We ran PET-OMAD-S (machine-learned potential) on a neutral germanium monovacancy (4-fold site) in GeSi2N4 (R3m, no. 160) (28-atom supercell, elemental reference states) and found that its defect formation energy is 9.02 eV. When a neutral hydrogen interstitial defect in HfSiC2 (R3m, no. 160) (28-atom supercell, elemental reference states) is calculated with DFT-LDA (remark: doubtful: it includes the strain energy of another functional's geometry), the defect formation energy is 0.38 eV. When a neutral phosphorus monovacancy in ordered Ga0.5Al0.5P (P-4m2, no. 115) (32-atom supercell, elemental reference states) is calculated with SevenNet-l3i5+D3(BJ) (machine-learned potential), the defect formation energy is 3.41 eV. When a neutral Zr interstitial in ZrSSe (C2/m) (36-atom cell, from the pure elements) is calculated with PET-MAD-S 1.6+D3(BJ) (machine-learned potential), the defect formation energy is -2.60 eV. When a neutral phosphorus monovacancy in Cs4PBr (R-3m, no. 166) (24-atom supercell, elemental reference states) is calculated with DFT-LDA (remark: doubtful: it includes the strain energy of another functional's geometry), the defect formation energy is 1.04 eV. When a neutral antimony antisite on the hafnium site in hafnium gallium antimonide Hf2GaSb3 (P-4m2, no. 115) (24-atom supercell, elemental reference states) is calculated with r²SCAN, the defect formation energy is 3.53 eV. When a neutral phosphorus monovacancy (site 3 of 4) in Hf3Si3P8 (Imm2, no. 44) (28-atom supercell, elemental reference states) is calculated with r²SCAN (remark: doubtful: it includes the strain energy of another functional's geometry), the defect formation energy is 0.15 eV. When a neutral carbon monovacancy (site 5 of 5) in MoSi4C5 (P3m1, no. 156) (40-atom supercell, elemental reference states) is calculated with LAK (remark: doubtful: it includes the strain energy of another functional's geometry), the defect formation energy is 0.64 eV. When a neutral Zr-on-Ti antisite in Pb3ZrTi2O9 (Cmm2) (30-atom cell, from the pure elements) is calculated with GGA-PBEsol, the defect formation energy is -0.54 eV. We ran GGA-PBE on a neutral selenium monovacancy (next to 4 Cd) in MgCd5S3Se3 (Pm, no. 6) (24-atom supercell, elemental reference states) (remark: doubtful: it includes the strain energy of another functional's geometry) and found that its defect formation energy is 2.10 eV. When a neutral magnesium antisite on the tellurium site (next to 3 Mg and 1 Zn) in MgZn5Se3Te3 (P3m1, no. 156) (36-atom supercell, elemental reference states) is calculated with GGA-PBEsol, the defect formation energy is 3.63 eV. We ran GGA-PBE on a neutral Mo vacancy in WMoN2 (P63/mmc) (32-atom cell, from the pure elements) and found that its defect formation energy is -0.65 eV.